DFT results

According to r²SCAN, an O atom (bonded to 2 In, 1 Ga and 1 Zn; 3.23 Å from the defect) at interstitial H (charge -1; as a hydroxyl; nearest metals Ga at 2.5 Å, In at 2.7 Å, Ga at 2.8 Å, In at 3.0 Å and Zn at 3.1 Å) in amorphous In-Ga-Zn oxide (In:Ga:Zn = 1:1:2) (remark: such values missed their lab check; a learned potential made the glass; the structure isn't a minimum in HSE06; metals trap two of the electrons, and in HSE06 such forms are almost never as stable as charge +1; includes a lasting rearrangement of the glass) has a ¹⁷O quadrupolar coupling constant C_Q of 1.04 MHz and a η (EFG) of 0.65.

At the RPBE ΔSCF on r2SCAN+rVV10 geometries level, a surface Ru atom (bonded to H and 9 Ru; level with the adsorbate-free surface's top heavy atom; one of 4 alike) beside reacted Si2H6 (split into H2Si2 (on Ru) and 4 × H (on Ru)) on bare Ru(0001) (coverage 0.99 per nm²) (remark: its lab check passed, but had no case like this; other products may be lower) shows a Ru 3d5/2 BE (vs. E_F, one-point calibration to experiment) of 279.69 eV and a XPS chemical shift of Ru 3d5/2 from the substrate component of -0.30 eV.

According to HSE, a N_i center in alpha-quartz SiO2 (charge 0, spin 1/2, about C1 symmetry, nucleus: O with 1 N at 1.31 Å, part of the defect and with the most spin) has a ¹⁷O HFC principal value A_ii (lowest in magnitude) of 54.4 MHz, an intermediate-magnitude principal value of the ¹⁷O hyperfine tensor of 57.4 MHz, a largest-magnitude principal value of the ¹⁷O hyperfine tensor of -243 MHz and a core spin-polarisation contribution to A_iso(¹⁷O) of 82.6 MHz.

At the r2SCAN+rVV10 level, Ba-substituted polar orthorhombic Hf0.5Zr0.5O2 with Ba on 3.12% of cation sites and 1.56% of the O sites vacant to compensate it (fully relaxed, one Zr16Hf15BaO63 SQS, uniform shift-across (SA) switching path through Pbcm, O passing through the cation planes) (remark: this method missed its lab check; real films switch at far lower fields) shows an intrinsic coercive field from the maximum slope of the switching path, forward of 16.1 MV/cm and an intrinsic coercive field from the maximum slope of the switching path, backward of 16.6 MV/cm.

At the PBEsol + dilute-defect thermodynamics with r2SCAN vibrations level, a Sc_Al center in Al2Sc (Fd-3m) (remark: not checked against measurements) shows a log₁₀ of the thermal-equilibrium defect concentration per lattice site at 400 °C at exact stoichiometry of -9.6, a log10 of the equilibrium defect concentration per lattice site at 400 °C with 0.2 at.% excess Al of -16.5 and a log10 of the equilibrium defect concentration per lattice site at 400 °C with 0.2 at.% excess Sc of -2.7.

According to B3LYP-D4/C-PCM, the aqueous cleavage of the Ga-O bond of Ga(OH)2(H2O)-OZn(OH)(H2O)2 (a cluster model of an oxide of In, Ga, Zn or Sn, such as IGZO or ITO) by HF2⁻ (microsolvated by 3 extra waters, 1 mol/L etchant, metal binds the entering ligand first) (remark: this method missed its lab check; the metal has fewer neighbors than in many solids, so may react far more easily than its film; the metal may hold too few waters; ωB97M-V's barriers on metals are below measured ones; forms with a further bridge, which can be much lower, were left out) has a ΔG at 25 °C from the lower to the upper of the two points defining the ωB97M-V barrier of 25.9 kJ mol⁻¹.

At the transition-state theory on optB88-vdW//r2SCAN+rVV10 level, Hf(NO3)4 adsorbed on a full inhibitor layer of bis(dimethylamino)dimethylsilane (bound by SiMe2(NMe2)2 → SiC4H12N* + C2H6N*; 1.3 per nm²) on bare W(110) (1.48 nm² cell, gas at 10 Pa) (remark: not checked against measurements; the adsorbed precursor is ionized, so this holds only at about one per cell; with estimated vibrations) shows a log10 θ_eq of the intact molecule at 250 °C, neglecting reactions of -3.7.

According to binary-encounter-Bethe (BEB) theory on Hartree-Fock orbitals with an ωB97M-V threshold, gaseous S(OH)(OiPr) (name: hydroxo(isopropoxo)sulfur) (remark: not checked against measurements) has a total electron ionization cross section at 10 eV of 0.232 Å², a total electron ionization cross section at 12 eV of 0.606 Å², a total electron ionization cross section at 15 eV of 1.52 Å², a total electron ionization cross section at 20 eV of 4.23 Å², a total electron ionization cross section at 30 eV of 8.73 Å² and a total electron ionization cross section at 50 eV of 12.8 Å².

At the HSE06 on r2SCAN geometries level, In2O3 (Ia-3) at a substitutional Sn doping level of 1.9×10²¹/cm³ (6.25% of In positions) (neutral dopants periodically arranged on sites of symmetry -3 with 6-fold oxygen coordination, undoped lattice constants from r2SCAN, SOC omitted) (remark: this method missed its lab check; another form is close in energy, and other methods may prefer it) shows a Fermi energy measured from the top of the valence band of 4.118 eV, a blue shift of the absorption edge of 1.558 eV, a conduction-electron optical mass m_opt of 0.428 m₀ and a bare plasma energy of 2.48 eV.

At the LAK ΔSCF on r2SCAN geometries level, an O atom (neighbours In at 2.14 Å (which has 5 O), In at 2.19 Å (5 O), In at 2.24 Å (6 O), In at 2.28 Å (6 O)) in non-crystalline In-Zn oxide of metal composition In:Zn = 2:1 (quenched sample no. 1, free of defects) (remark: not checked against measurements; a learned potential made the glass) shows an O 1s core-level shift (CLS) from the mean O binding energy in the pristine film of 0.10 eV.

According to r²SCAN, SiGe (F-43m) at a substitutional Ga doping level of 7.3×10²⁰ cm⁻³ (Ge-site dopant fraction x = 3.12%) (non-SOC calculation, ordered alloy host at its undoped r2SCAN lattice constants, periodic neutral impurity array) (remark: not checked against measurements) has a L-valley offset from the conduction band edge in the undoped material of 0.421 eV and a doping-induced change in the conduction valley offset E_L − E_c of 0.012 eV.

At the PBE0-D3(BJ)//ωB97X-D3(BJ) level, the gas-phase ion-pair formation e⁻ + 4-NCC6H4NH2 → C6H6N⁺ (SMILES Nc1cc[c]cc1) + CN⁻ + e⁻ (parent molecule: 4-aminobenzonitrile) (remark: not checked against measurements) shows a thermochemical reaction threshold ΔE(0 K) of 9.69 eV.

At the rev-vdW-DF2 with HSE06 band edges level, a B_N center in YAl3N4 (Cm) (ordered alloy, 2a site coordinated by 2 Al and 2 Y at an average distance of 1.99 Å, chemical potentials set to those of the pure elements) (remark: not checked against measurements) shows a defect formation energy at mid-gap of 3.45 eV and a most stable charge state with the Fermi level at midgap of 2 e.

According to r2SCAN+rVV10, the reaction Cl(g) → Cl(surface) on Cl-adsorbed Ag(100) (θ = 18.1 Cl/nm², initially adsorbate-free surface) (1.33 nm² surface cell) (remark: this method missed its lab check; a rebuilt layer, which a real surface needn't reach) has a mean reaction energy between zero coverage and this coverage of -2.82 eV.

According to B2GP-PLYP-D3(BJ)//ωB97X-D3(BJ), the gas-phase dissociative electron attachment e⁻ + (SiMeCl2)2 → CH3SiClSiCl2CH3⁻ + Cl (parent molecule: 1,1,2,2-tetrachloro-1,2-dimethyldisilane) (remark: not checked against measurements) has a thermochemical reaction threshold ΔE(0 K) of 2.43 eV.

According to r²SCAN, an O atom (bonded to 2 In, 1 Ga and 1 Zn; 3.46 Å from the defect) at an O vacancy holding two H (charge +2; as one H on metal and a hydroxyl; the missing O was bonded to 3 In and 1 Ga; nearest metals Ga at 1.9 Å, In at 2.3 Å, In at 2.4 Å, In at 2.6 Å and In at 3.5 Å) in amorphous InGaZnO4 of low density (5.53 g/cm³) (remark: not checked against measurements; a learned potential made the glass; includes a lasting rearrangement of the glass; without the cell's charged background, about 0.2 eV higher per unit of positive charge; with the core hole its sign may differ) has an initial-state O 1s core-level binding energy shift relative to the O average in the defect-free film of 0.32 eV and an initial-state ΔBE(O 1s) vs. the same atom without the defect of -0.01 eV.

According to ωB97M-V//ωB97X-D3(BJ), gaseous TiO(OH)2 (name: dihydroxooxotitanium) (remark: not checked against measurements; unsure, as CCSD(T) disagrees) has a VIE of 11.49 eV.

According to transition-state theory on rev-vdW-DF2//r2SCAN+rVV10, TaCl5 adsorbed on a full inhibitor layer of aniline (bound by aniline → C6H6N* + ½ H2; 5.4 per nm²) on bare Cu(111) slab (1.48 nm² surface unit cell, gas-phase pressure of 10 Pa) (remark: not checked against measurements; with estimated vibrations) has a log10 θ_eq of the intact molecule at 400 °C, neglecting reactions of -11.1.

At the PBE0-D3(BJ)//ωB97X-D3(BJ) level, the gas-phase dissociation HfF(NMe2)3 → HfF(NMe2)2 + NMe2 (remark: not checked against measurements) shows a bond strength (BDE, 0 K) of 3.92 eV.

At the r²SCAN level, a knocked-on silicon atom in Si (Fd-3m) (E_PKA = 18.8 eV, one run, T = 0 K, 144 atoms, CN = 4 (Si), initial velocity along [-0.49 -1 -0.87], 56° off the PKA→bonded neighbor vector, impact parameter b = 1.4 Å to Si 3.6 Å ahead) (remark: not checked against measurements) shows a trajectory's peak potential energy above that of the defect-free crystal of 14.85 eV.

According to GGA-PBEsol, the Σ15 (5-12)[11-2] symmetric tilt grain boundary in bcc Nb (remark: the same calculation in r2SCAN missed its lab check) has a γ_GB of 1.320 J/m².

According to scalar-relativistic r2SCAN, a neutral Sr atom interacting with a neutral Os atom in vacuum (μ < 0 if Os is δ−, lowest-energy electronic solution found) has a dipole moment with the atoms 1.4 Å apart of -0.57 D, a dipole moment with the atoms 1.5 Å apart of -1.21 D, a dipole moment with the atoms 1.6 Å apart of -1.94 D, a dipole moment with the atoms 1.8 Å apart of -5.71 D, a dipole moment with the atoms 2 Å apart of -6.35 D and a dipole moment with the atoms 2.2 Å apart of -6.96 D.

According to r2SCAN+rVV10, the reaction SiH2* → SiH* + H* (decomposition of an adsorbed fragment; the group's H moves to a surface Si atom that is bonded to its site) bridging neighbouring atoms of two dimers in one row (Si and Ge) on otherwise clean Si(001)-2×1 (2.36 nm² cell) has a zero-point energy difference between transition state and initial state of -0.08 eV.

At the r2SCAN-D4/SMD//B3LYP-D4 with 12 explicit outer waters level, the ligand exchange reaction [Mg(H2O)6]²⁺ + NH2OH → [Mg(NH2OH)(H2O)5]²⁺ + H2O in water (ligand, in any protonation state: hydroxylamine) (remark: the same calculation in ωB97M-V/SMD missed its lab check; the method's mean absolute error on like measurements is 1.9 log units) shows a log stability constant (log₁₀ K) at 25 °C of 0.0.